Calculated properties

With PET-OMAD-S+D3(BJ) (machine-learned potential), we obtain for InAl2B2As5 (#160) a stiffness matrix element C44 of 35.27 GPa, a Poisson's ratio (Voigt–Reuss–Hill average) of 0.292, a Vickers hardness (empirical model) of 5.885 GPa, an isotropic aggregate V_P of 5.246 km s⁻¹, a polycrystalline shear wave velocity of 2.845 km s⁻¹ and a Debye temperature derived from elastic moduli of 351.2 K.
Calculations on neutral Zn(Sc) (5-fold site) in Sc2Zn2O5 (#160) (supercell size: 36 atoms) with DFT (PBEsol) (remark: doubtful: the moment doesn't fit the electron count, so bands are partly filled on this k-mesh) yield a total spin moment per cell of 0.813 μB and a largest atomic spin magnetic moment of 0.140 μB.
Calculations on neutral V(In) in Ni5InP (#123) (28-atom cell, chemical potentials of the pure elements) with r2SCAN meta-GGA yield an energy of formation of 3.18 eV.
Calculations on Fe4CoPt3 (#139) with DFT (PBEsol) yield a ΔH_f of -0.13 eV/atom.
With DFT (PBEsol), we obtain for Au2Ag2Ga (#15) (remark: doubtful: the k-mesh, or the interpolation on it, may be too coarse) a lattice parameter along the a axis of 9.768 Å, a lattice constant c of 7.233 Å and a β (conventional cell) of 113.1 °.
With optPBE-vdW, we obtain for the (100) facet of TiCoGe2 (#129) (5.5 Å slab) a DOS near E_F (about ±0.2 eV) of 0.812 states/eV per atom.
With DFT (PBEsol), we obtain for Pt(Pd) in Pd2AuCu3 (#123) (site fraction 1/8) an energy of substitution of -0.01 eV.
Calculations on a neutral O vacancy (next to 1 Fe) in YFe2O4 (C2/m) (28-atom cell) with r2SCAN+rVV10 (remark: doubtful: a label or description may not fit the structure that was computed) yield a total spin moment per cell of 0.000 μB and a largest atomic spin magnetic moment of 3.716 μB.
Calculations on Hg3Zn2Te5 (#5) with HSE06 hybrid DFT yield a ΔH_f of -0.41 eV/atom.
With HISS, we obtain for the (100) facet of In2PAs (#31) (4.2 Å slab) a calculated bandgap energy of 2.51 eV.
With GLLB-SC, we obtain for Pb2Sn6Se5S3 (#8) a hole effective mass (harmonic mean over directions) of 0.209 m_e.
Calculations on DyAsO4 (#141) with r2SCAN meta-GGA yield a net magnetization of 0.83 μ_B/atom.
Calculations on KNaHg2Br6 (#148) with EV93 yield a one-third of the trace of the high-frequency dielectric tensor of 3.228, an isotropically averaged refractive index n(λ → ∞) of 1.797 and an optical anisotropy Δn (n_e − n_o) of -0.231.
With HSE06 hybrid DFT, we obtain for AuIn6Bi2 (#10) a calculated bandgap energy of 0.00 eV.
Calculations on MnFe3Zn2Al2 (#69) with DFT (PBEsol) yield a bulk modulus B_0 of 151 GPa.
With r2SCAN meta-GGA, we obtain for Nb(Zn) in InGaZnO4 (#160) (site fraction 1/4) a lattice parameter along the a axis of 3.343 Å, a lattice constant c of 26.10 Å, an average distance from the dopant site to its 4 nearest neighbors of 2.062 Å and a change in average atomic volume of 3.328 %.